First-principles data

compound  space group  case  functional  remark  result
gaseous Ir(hfac)(CO)⁺  -  doublet, cation of: carbonyl(hexafluoroacetylacetonato)iridium  ωB97X-D3(BJ)  -  distance from the Ir centre to the nearest ligand O atom 1.945 Å; center-to-ligand d_max(Ir–O) 1.985 Å; distance from central Ir to ligand C 1.937 Å; smallest ∠(C–Ir–O) 89 °; largest ∠C–Ir–O 177 °; O–Ir–O angle 94 °
gas-phase reaction Pt(dmap)2 + H2O → Pt(OH)(dmap) + Hdmap  -  dmap: 1-dimethylamino-2-propoxo  ωB97M-V//PBE0-D3(BJ)  not checked against measurements  reaction enthalpy at 298 K 191.3 kJ/mol; reaction Gibbs energy, Δ_rG, at T = 298 K and p = 1 bar 168 kJ/mol; reaction Gibbs energy, Δ_rG, at T = 500 K and p = 1 bar 153 kJ/mol; reaction Gibbs energy, Δ_rG, at T = 700 K and p = 1 bar 138 kJ/mol
aqueous C7H7N2⁺  -  singlet, protonated at ring N ×2; ligand, in any protonation state: benzimidazole  ωB97M-V/SMD//B3LYP-D4 with 12 explicit outer waters  -  mean net charge of the outer water shell from IAO population analysis 0.18 e
Si(100)-(2×1), with one H on each dimer atom  -  S atom (in ClOS; bonded to O and Cl) of reacted SOCl2 (split into ClOS (on Si) and Cl (on Si)), coverage 0.85 per nm²  PBEsol ΔSCF on r2SCAN+rVV10 geometries  its lab check passed, but had no case like this; other products may be lower; less sure, as electrons probably drifted into a level that the hole pulls down  S 2p3/2 binding energy (referenced to the vacuum level of the adsorbate-free surface, calibrated to one measured line) 169.24 eV
(0001)-oriented α-Al2O3 with its surface hydroxylated to 15.3 bridging OH per nm²  -  surface O atom (bonded to H and 2 Al, and to Hf of the adsorbate; donating 2 H bonds to O; level with the adsorbate-free surface's top heavy atom) beside the adsorbed product of the step O-H* + O-Hf(OH)3* → (O)2Hf(OH)2* + H2O (earlier: HfCl4 binds at O-H and loses Cl as HCl, then H2O replaces the grafted group's Cl with OH, releasing HCl (three times)), adsorbed at an areal density of 0.73/nm²  r2SCAN on r2SCAN+rVV10 geometries  the product may have lower forms  ground-state q_Bader(O) -1.51 e; O Bader charge (core-hole state, incl. hole charge) -0.96 e
bare C54-TiSi2(001)  -  reaction HfCp(NMe2)3 → Hf(C5H5)(NMe2)2* + NMe2* (HfCp(NMe2)3 = (cyclopentadienyl)tris(dimethylamido)hafnium), 1.57 nm² cell  optB88-vdW//r2SCAN+rVV10  not checked against measurements; other bonds change too; the slab has a lower form  reaction energy to the adsorbed products, relative to the separated reactants -2.53 eV
(001)-oriented polar orthorhombic Hf0.5Zr0.5O2 (space group Pca2_1) between short-circuited (110)-oriented molybdenum electrodes  -  t = 8 cation layers, ordered alloy, ε_xx = ε_yy = -2%, bcc Mo strained to film, monodomain, abrupt interfaces, P = 0 for cubic fluorite  LDA on r2SCAN+rVV10 geometries  not checked against measurements  E_⊥ in the film (normal to the film plane, negative if opposing P) 0.4 MV/cm
free-standing (100) slab of monoclinic (P21/c) Hf0.5Zr0.5O2 with 12 cation layers  -  alternating Hf and Zr planes, bare surfaces  r2SCAN+rVV10  the same calculation in HSE06 missed its lab check; the k-mesh can miss a band edge  ionisation potential from the bulk valence band maximum averaged over the two faces 7.81 eV
gas-phase reaction SiH3(nPr) → SiH2 + C3H8  -  -  transition-state theory on ωB97M-V//PBE0-D3(BJ)  not checked against measurements  lg(k∞/s⁻¹) at T = 200 °C -18.9; lg(k∞/s⁻¹) at T = 300 °C -13.2; lg(k∞/s⁻¹) at T = 400 °C -9.2
MoF/β-Mo2N(001) (mixed Mo/N termination)  -  -  r2SCAN+rVV10//rev-vdW-DF2  the same calculation in rev-vdW-DF2 missed its lab check  ΔE_f (vs. Mo(s), HF(g), H2(g)) -0.13 eV
the reaction MoOCl2* → MoOCl* + Cl* on Mo(110)  -  -  optB88-vdW//rev-vdW-DF2  this method puts whole depositions too far uphill  reaction energy with each species adsorbed separately -0.66 eV
alpha-niobium dioxide  I41/a, #88  substitutional Br impurity at the O site, Wyckoff position 16f, coordinated by 3 Nb at 2.04 Å on average  DD-RSH-CAM  a lower state may be missing; this method missed its lab check on levels  emission FWHM at room temperature for hole capture in charge state 0 0.43 eV
gas-phase dissociation InMe(NH2) → In(NH2) + CH3  -  -  PBE0-D3(BJ)//ωB97X-D3(BJ)  not checked against measurements  D_0 0.82 eV
aqueous conversion of [Ag(C2H4NO2)(H2O)3] (distorted seesaw, singlet, ligand bound by 1 amine N) to [Ag(C2H4NO2)(H2O)2] (T-shaped, singlet, ligand bound by 1 amine N)  -  balanced by liquid water; ligand, in any protonation state: glycinate  ωB97M-V/SMD//B3LYP-D4 with no outer waters  not checked against measurements  standard Gibbs energy difference (products − reactants) at 25 °C -0.7 kJ/mol
BPSG (Si28B6P4O75 model, Si:B:P = 14:3:2)  -  one CO molecule, at the bottleneck of one simulation cell, centered 1.85 Å from the nearest atom of the unperturbed glass, shortest guest–host contact C···O 2.43 Å  PBE0-D3(BJ) on r2SCAN+rVV10 geometries  not checked against measurements; the glass is a bond-switching model; what the saddle joins is unconfirmed; the top is approximate, as no saddle converged  permeation activation energy E_P (maximum along the most favorable pathway through the glass, measured from the free gas) 1.39 eV; migration barrier from the lowest-energy site to the highest saddle point on the most favorable path through the glass 1.70 eV
gas-phase dissociative ionization e⁻ + Ti(OMe) → Ti + OCH3⁺ (rearranged) + 2 e⁻  -  -  CCSD(T)//ωB97X-D3(BJ)  not checked against measurements; a ground state's spin is unsure  thermochemical onset at 0 K 11.03 eV
low quartz (silica)  -  substitutional B impurity at the Si site neighboring the H interstitial, charge 0, C1 symmetry, local vibrational mode: the 3rd highest of 7  PBEsol at r2SCAN's lattice  its lab check passed, but had no case like this  mode frequency (harmonic) 1309 cm^-1
Sn substituting for one Rh atom at a depth of 2.2 Å in Rh(111)  -  -  RPBE on rescaled rev-vdW-DF2 geometries  the same calculation in rev-vdW-DF2 missed its lab check on pure metals  E_sub (Sn replacing Rh, solid α-Sn and solid Rh references) -0.64 eV; seg. energy (ref. like site at depth 4.3 Å, negative favors this site) -0.24 eV
OH-terminated wurtzite ZnO(0001) (5.6 bridging OH nm⁻²)  -  band of the rock of CH3 bonded to Si (mixed with the antisymmetric Si-C stretch of CH3 bonded to Si; the 3rd highest in wavenumber of 3 such; 2 modes per cell) at the reacting site after the step O-H* + SiMe3(NMe2) → O-SiMe3* + HNMe2, computational cell 1.1 nm² in area  r2SCAN+rVV10  such values missed their lab check in r2SCAN+rVV10; the slab has an unscreened polarization field; the product may have lower forms  intensity-weighted band center in the harmonic approximation 659 cm^-1; vibrational wavenumber in the harmonic approximation with hydrogen exchanged for deuterium 515 cm^-1
carbon  Fd-3m, #227  Mo interstitial, neutral charge state  r2SCAN + T-matrix and Boltzmann transport  this method missed its lab check; rough, as it's largely extrapolated to long waves  lattice thermal conductivity at room temperature for a defect concentration of 1 × 10²¹ cm⁻³ 111 W m-1 K-1
gas-phase EI fragmentation pathway WO(NH2)2 + e⁻ → [WO(NH2)]⁺ + NH2 + 2e⁻  -  -  B2GP-PLYP-D3(BJ)//ωB97X-D3(BJ)  not checked against measurements; a ground state's spin is unsure  thermochemical onset at 0 K 12.27 eV
titanium nitride  Fm-3m, #225  F at a vacancy trap on the N sublattice  PBEsol on rescaled r2SCAN geometries  not checked against measurements  log10 of the vacancy-to-host-atom ratio at which half of the fluorine is trapped at 100 °C -78.3; log10 of the vacancy-to-host-atom ratio at which half of the fluorine is trapped at 400 °C -43.8; log10 of the vacancy-to-host-atom ratio at which half of the fluorine is trapped at 800 °C -27.8
Ga on S's site in free-standing monolayer 2H-WS2  -  -  HSE06  -  equilibrium charge state at midgap 0.00 e; upper limit of the stable charge-state range 1 e; q_min (stable charge states) -1 e
4H-SiC  P63mc  As on C's site, 4H polytype, hexagonal (h) C site, charge +1, no free-carrier scattering, 1e20 defects/cm³, 300 K, relaxation-time approximation  HSE06 (partly with r2SCAN force constants) + T-matrix and Boltzmann transport  the same calculation in r2SCAN missed its lab check on dopants that give free carriers; the defect's scattering is probably a little low  frequency below which phonons contribute 50% of κ_L 2.6 THz; phonon mean free path ℓ at which the normalised accumulated κ is 50% 1700 nm
V_O–Cl complex near the a-Al2O3/a-InGaZnO4 interface  -  in the amorphous InGaZnO4, 6.4 Å away from interface 1  HISS  one site in one model; the defect moves or rebonds away from this site; a lower structure may be missing; includes a wider rearrangement of the stack; not checked against measurements  binding energy with respect to atomic Cl (positive = exothermic binding), q = +2 → +2 0.74 eV; Cl binding energy with E_F at the valence band edge of a-InGaZnO4 (free-atom reference, positive = bound) 2.24 eV; chlorine binding energy (positive when bound, relative to the free atom) for a midgap Fermi level in amorphous InGaZnO4 1.17 eV
+2 charge state of a peroxide created by self-trapping of holes in a-Ga-Zn-O (Ga-to-Zn ratio of 5 to 1)  -  on atoms within a few Å of an O site at the top of the valence band, originally bonded to Ga at 1.86 Å, Zn at 1.96 Å, Zn at 1.97 Å, Ga at 2.14 Å  HSE06  a learned potential made the glass; not checked against measurements, and a related check on crystals missed; a single hole may be bound too weakly; one site in one model  effective correlation energy U -0.28 eV
isolated neutral Si–Zn atom pair  -  spin-polarized (unrestricted), lowest state found  scalar-relativistic r2SCAN  -  expectation value of S² at a separation of 1.1 Å 2.01; expectation value of S² at a separation of 1.2 Å 2.01; expectation value of S² at a separation of 1.3 Å 2.01; expectation value of S² at a separation of 1.4 Å 2.01; expectation value of S² at a separation of 1.5 Å 2.01; expectation value of S² at a separation of 1.6 Å 2.01
B in place of Al paired with Sc in place of Al at the 180° domain wall on (11-20) in wurtzite AlN  -  the armchair inversion boundary, charge 0, defect at (0.333, 0.667, 0) and (-0.667, -0.333, 0) of the non-polar parent's cell, one defect per 107 Å² of wall  PBEsol on r2SCAN+rVV10 geometries  not checked against measurements  binding energy of the defect to the domain wall, positive for attraction 0.233 eV; absolute energy difference between the two domains 0.000 eV
a rearranged form of amorphous HfO2 with F, after replacing 3.3 O per nm² by 2 F each  -  1.20 nm² cell  RPBE//r2SCAN+rVV10  a rebuilt layer, which a real surface needn't reach; one patch of a glass that a learned potential made; the slab may be too thin  surface-modification-induced change in vacuum level relative to the electrostatic potential at the slab center 0.48 eV
gaseous TaOCl3⁻  -  doublet, anion of: trichlorooxotantalum  ωB97X-D3(BJ)  -  Hirshfeld charge on Ta 0.44 e; Hirshfeld charge on O -0.46 e; min. signed Hirshfeld charge on one Cl atom -0.34 e; maximum Hirshfeld partial charge among the Cl atoms -0.29 e; Ta Hirshfeld spin population 0.81; O Hirshfeld spin population -0.01
OH/Cu2O(111), clean surface  -  undissociated, 0.81 molecules/nm²  r2SCAN+rVV10  the gap nearly closes, so it's sensitive to the cell and method; distant slab atoms move, so it may depend on the cell's size; the surface is metastable, as it has a lower form  minimum O-Cu distance between adsorbate O and surface Cu 1.83 Å; largest O-H bond length change upon adsorption -0.008 Å
amorphous InGaZnO4 (cooled at 270 K/ps)  -  H atom (of a hydroxyl; nearest O at 0.984 and 1.71 Å; its O has Zn at 1.97 Å (which has 5 O), In at 2.13 Å (6 O)) at interstitial H (charge +1; as a hydroxyl; nearest metals Zn at 2.3 Å, In at 2.6 Å, Ga at 2.6 Å, Zn at 2.7 Å and In at 3.0 Å)  HSE06 on r2SCAN geometries  such values missed their lab check, which had only other elements; a learned potential made the glass  ²H quadrupole coupling constant C_Q 0.231 MHz; η_Q 0.05